Calculated properties

HSE gives a neutral P vacancy (V_P) in BaMnRhP2 (space group #119) (periodic cell with 25 atoms) a D(E) averaged from about 0.4 eV below to about 0.4 eV above E_F of 0.421 states/eV per atom, a spin polarization ratio near the Fermi energy of 15.01 %, a M_tot per cell of 15.9 Bohr magnetons and a largest local magnetic moment (spin contribution) of 3.906 Bohr magnetons.
r²SCAN+SOC predicts that a Cd-for-Mg substitution (Cd_Mg) in Mg2Pd5Al (space group #55) (sublattice concentration 1/8) has a D(E) averaged from about 0.4 eV below to about 0.4 eV above E_F of 0.232 states/eV per atom.
MN15-L gives L12 Pt3Ag a D(E) averaged from about 0.4 eV below to about 0.4 eV above E_F of 0.784 states/eV per atom.
AM05 predicts that WTlO4 (space group #65) has a D(E) averaged from about 0.4 eV below to about 0.4 eV above E_F of 0.280 states/eV per atom.
r²SCAN predicts that NbW2Mo5 (space group #139) has a D(E) averaged from about 0.4 eV below to about 0.4 eV above E_F of 0.460 states/eV per atom.
rVV10 gives NbW3Se8 (space group #44) a D(E) averaged from about 0.4 eV below to about 0.4 eV above E_F of 0.320 states/eV per atom.
rev-vdW-DF2 predicts that an Y-for-Zr substitution (Y_Zr) (site 2 of 3) in Zr3TiSb2As2 (space group #156) (sublattice concentration 1/12) has a D(E) averaged from about 0.4 eV below to about 0.4 eV above E_F of 0.431 states/eV per atom.
GGA-PBEsol predicts that a Hg-for-Al substitution (Hg_Al) (5-fold site) in CaPt4Al6 (space group #187) (sublattice concentration 1/18) has a D(E) averaged from about 0.4 eV below to about 0.4 eV above E_F of 0.362 states/eV per atom.
GGA-PBEsol predicts that TiWRu6Al4 (space group #47) has a D(E) averaged from about 0.4 eV below to about 0.4 eV above E_F of 0.499 states/eV per atom.
HSE predicts that a neutral H interstitial in SrSi2 (space group R-3m) (24-atom cell) has a D(E) averaged from about 0.4 eV below to about 0.4 eV above E_F of 0.181 states/eV per atom.
r²SCAN+rVV10 predicts that LaPd2F8 (space group #12) (remark: doubtful: a missing or small moment may come from starting with too little spin, or none) has a D(E) averaged from about 0.4 eV below to about 0.4 eV above E_F of 0.230 states/eV per atom.
r²SCAN predicts that Mg2Sc6CO (space group #225) has a D(E) averaged from about 0.4 eV below to about 0.4 eV above E_F of 0.788 states/eV per atom.
r²SCAN predicts that a neutral Ga-on-In antisite (Ga_In) in Ti2Pd2InGa (space group #187) (periodic cell with 36 atoms) has a D(E) averaged from about 0.4 eV below to about 0.4 eV above E_F of 0.689 states/eV per atom.
r²SCAN+SOC gives a neutral Rh-on-Ga antisite (next to 4 Ga, 8 Rh and 2 Sc) in ScRh4Ga3 (space group Pmmm) (32-atom cell) a D(E) averaged from about 0.4 eV below to about 0.4 eV above E_F of 0.378 states/eV per atom.
HSEsol predicts that a Zn-for-Mg substitution (Zn_Mg) in SrMgCu2Ga2 (space group #12) (sublattice concentration 1/4) has a D(E) averaged from about 0.4 eV below to about 0.4 eV above E_F of 0.323 states/eV per atom.
HSE gives a neutral Pt vacancy (V_Pt) (next to 2 Hf, 8 Pt and 2 Sc) in ScHfPt6 (space group #123) (periodic cell with 32 atoms) a D(E) averaged from about 0.4 eV below to about 0.4 eV above E_F of 0.317 states/eV per atom.
optB88-vdW predicts that a Cd-for-Al substitution (Cd_Al) (site 3 of 3) in Sr2Au3AgAl4 (space group #21) (sublattice concentration 1/12) has a D(E) averaged from about 0.4 eV below to about 0.4 eV above E_F of 0.476 states/eV per atom.
HSE gives a Pb-for-Al substitution (Pb_Al) (13-fold site) in Ti6Pt7Al16 (space group #225) (sublattice concentration 1/16) a D(E) averaged from about 0.4 eV below to about 0.4 eV above E_F of 0.223 states/eV per atom.
r²SCAN+rVV10 predicts that AgCu2Zn3 (space group #123) has a D(E) averaged from about 0.4 eV below to about 0.4 eV above E_F of 0.217 states/eV per atom.
r²SCAN predicts that MgYAg6 (space group #12) has a D(E) averaged from about 0.4 eV below to about 0.4 eV above E_F of 0.365 states/eV per atom.
r²SCAN gives TiSnS4 (space group #30) a D(E) averaged from about 0.4 eV below to about 0.4 eV above E_F of 0.139 states/eV per atom.
r²SCAN gives Ca3Pt4Zn7 (space group P-1) a D(E) averaged from about 0.4 eV below to about 0.4 eV above E_F of 0.363 states/eV per atom.
GGA-PBEsol predicts that a neutral Si interstitial in Hf2CoNi2Si4 (space group P3m1) (36-atom cell) has a D(E) averaged from about 0.4 eV below to about 0.4 eV above E_F of 0.448 states/eV per atom.
MS-PBEl predicts that a P-for-As substitution (P_As) (site 7 of 8) in InAl3B4As8 (space group #8) (sublattice concentration 1/24) has a D(E) averaged from about 0.4 eV below to about 0.4 eV above E_F of 0.085 states/eV per atom.
r²SCAN predicts that Ta6Mo5Co (space group #71) has a D(E) averaged from about 0.4 eV below to about 0.4 eV above E_F of 0.591 states/eV per atom, a Voigt–Reuss–Hill shear modulus of 102.1 GPa, a VRH Young's modulus of 268.1 GPa, a VRH Poisson's ratio of 0.313, an isotropic aggregate V_P of 5.201 km/s and a transverse acoustic velocity v_T in polycrystalline form of 2.715 km/s.
optB88-vdW predicts that IrPd3Ge2Si2 (space group #6) has a D(E) averaged from about 0.4 eV below to about 0.4 eV above E_F of 0.268 states/eV per atom.
GGA-PBEsol predicts that a Br-for-Se substitution (Br_Se) in Y6P3TeSe2 (space group #2) (sublattice concentration 1/6) has a D(E) averaged from about 0.4 eV below to about 0.4 eV above E_F of 0.336 states/eV per atom.
GGA-PBEsol gives TiHf2NbO8 (space group Cmmm) a D(E) averaged from about 0.4 eV below to about 0.4 eV above E_F of 0.444 states/eV per atom, a spin polarization ratio near the Fermi energy of 38.59 %, a Voigt–Reuss–Hill shear modulus of 96.88 GPa, a VRH Young's modulus of 253.2 GPa, a largest local magnetic moment (spin contribution) of 0.357 Bohr magnetons and a VRH Poisson's ratio of 0.307.
optB88-vdW gives a neutral Co-on-Ni antisite (next to 8 Al, 2 Co and 4 Rh) in Rh3CoNi3Al7 (space group P1) (28-atom cell) a D(E) averaged from about 0.4 eV below to about 0.4 eV above E_F of 0.477 states/eV per atom.
GGA-PBEsol gives a neutral H interstitial in In6GaN7 (space group R-3) (28-atom cell) a D(E) averaged from about 0.4 eV below to about 0.4 eV above E_F of 0.062 states/eV per atom.
GGA-PBEsol predicts that the neutral Y self-interstitial (Y_i) in Y2Cu2Ga (space group #12) (periodic cell with 35 atoms) has a D(E) averaged from about 0.4 eV below to about 0.4 eV above E_F of 0.754 states/eV per atom.
LDA gives RhCu8 (space group #139) a D(E) averaged from about 0.4 eV below to about 0.4 eV above E_F of 0.471 states/eV per atom.